Calculated properties

compound	symmetry	system	functional	remark	result
hafnium oxide	Pca21	K_i defect	DD-RSH-CAM	this charge state isn't settled	shortest K–O bond length, q = -1 2.25 Å
ZrO2	Pca21	K on Zr's site	DD-RSH-CAM	this charge state isn't settled	shortest K–O bond length, q = +3 2.41 Å; off-center displacement of K (charge state +3) 0.62 Å; shortest K–O bond length, q = 0 2.41 Å; off-center displacement of K (charge state 0) 0.39 Å; shortest K–O bond length, q = -1 2.41 Å; off-center displacement of K (charge state -1) 0.36 Å